DFT results

molybdenum ditelluride (MoTe2), free-standing 2D crystal, +1.2% uniaxial strain along the shortest lattice vector
functional: PBE
strain energy per atom: 1.369 meV atom⁻¹
uniaxial stress (tension positive): 0.939 N/m

tantalum platinum selenide TaPt3Se8 (No. 10)
functional: PBE+D3(BJ)
remark: doubtful: the average over energy may be far from the value at the Fermi level itself, and can even change the other way
D(E) averaged from about 0.4 eV below to about 0.4 eV above EF: 0.361 states/eV per atom

lead tin selenide Pb4SnSe5 (No. 139)
functional: SevenNet-0 (machine-learned potential)
average volume per atom: 30 Å³/atom

PbIn2S2Te2 (No. 160)
functional: rev-vdW-DF2
E_f: -0.2 eV atom⁻¹

ScTaGa2As2 (F222), +0.5% biaxial strain in the (100) plane
functional: PBEsol
D(E) averaged from about 0.2 eV below to about 0.2 eV above EF: 0.397 states/eV per atom
strain energy per atom: 0.665 meV atom⁻¹
average in-plane normal stress (+ tensile, − compressive): 1.320 GPa

zinc-blende beryllium selenide, [110]–[001] shear strain: +3%
functional: PET-MAD-S 1.6 (machine-learned potential)
strain energy per atom: 3.565 meV atom⁻¹
shear stress component: 2.170 GPa

Ag3Cd intermetallic (No. 194), -1% strain applied along the [11-20] axis
functional: PBE
D(E) averaged from about 0.2 eV below to about 0.2 eV above EF: 0.224 states/eV per atom

hafnium titanium vanadium nitride HfTiVN3 (No. 164), P-3m1 ordered phase, 0% dissimilar pairs
functional: SevenNet-l3i5 (machine-learned potential)
E_f: -1.5 eV atom⁻¹